Computed values

According to rev-vdW-DF2, Ir(hfac)(CO)2 adsorbed on Ir(111) (hfac: hexafluoroacetylacetonate) has a longest intra-adsorbate C-F bond length of 1.36 Å.